Simulation summary

formula; space group; method; interband ε2 (0.5 eV); interband ε2 (0.75 eV); interband ε2 (1 eV); interband ε2 (1.25 eV); interband ε2 (1.5 eV); interband ε2 (2 eV)
Pd₄ZnAl₃; No. 166; r2SCAN; 22; 5.1; 2.3; 1.3; 0.89; 1.5
CaZrIr₄Si₄; No. 123; r2SCAN; 57; 44; 22; 19; 19; 15